First-principles data

Crystal  Symmetry  System  Method  Remark  Result
(100)-oriented tetragonal CaAlSi surface  I4₁md, no. 109  thickness t = 6.3 Å  LDA  -  vacuum work function 3.94 eV
orthorhombic Pb₃SrO₄  Cmmm, no. 65  -  TASK  doubtful  conduction-band effective mass 0.21 m_e
monoclinic Tl₅InS₄  C2/m, no. 12  two-dimensional (2D) nanosheet, 2-layer slab  HSE06  -  calculated smallest direct gap 1.532 eV
(112̄0)-oriented hexagonal TaFeB₄ surface  P6/mmm, no. 191  thickness t = 9.3 Å  PBEsol  -  vacuum work function 4.91 eV
orthorhombic Rb₂Na₂MgCd₃Bi₄  Fmm2, no. 42  -  r2SCAN  -  compression modulus 18 GPa
(100)-oriented tetragonal SrFeB surface  P4/nmm, no. 129  thickness t = 3.7 Å  PBEsol  -  vacuum work function 3.47 eV
ZrTiSn  -  (001) film, about 8 Å thick (on the ordered crystal's own axes), with Ga for the outermost Sn  PBEsol  -  vacuum work function 3.61 eV
TiMo2AlC2  P63/mmc  -  PET-OMat-S (machine-learned potential)  -  heat of formation -0.50 eV/atom
PdF4  Fdd2  (100) surface, 11.5 Å film  r²SCAN-L  doubtful: it includes the strain energy of another functional's geometry  specific surface energy 0.98 J/m^2
hexagonal Ti₄C₃Bi  P6₃/mmc, no. 194  -  HSE06  -  C33 245.2 GPa; C44 70.94 GPa; ν (Hill average) 0.251
triclinic Sc₆As₂Te₃Se  P1̄, no. 2  phosphorus replacing tellurium (site 1 of 2), site fraction 1/9  HSE06  -  ΔE_sub -0.84 eV
Mo2SSe3  -  Te substituting for Se (site 2 of 3) in a sheet, 1 in 18  HISS+SOC  doubtful  VBM depth below vacuum 6.14 eV
HNiOCl  P63mc  (11-20) surface, 6.6 Å film  PBEsol  -  largest single-site spin moment (m_max) 1.530 Bohr magnetons
trigonal Ga₃Al₃P₄As₂  P3m1, no. 156  neutral phosphorus-site vacancy (site 1 of 4), 48 atoms per supercell  HSE06  doubtful  calculated largest Eg near the Fermi energy 0.482 eV; net μ_spin per cell 0.500 Bohr magnetons; largest single-site spin moment (m_max) 0.060 Bohr magnetons
triclinic AlIn₂Se₃  P1, no. 1  -  rev-vdW-DF2  -  V/N 28.2 Å3/atom
Rh2In2Sn  P4/mbm  -  PBEsol  -  N(E) within ~0.4 eV of EF 0.438 states/eV per atom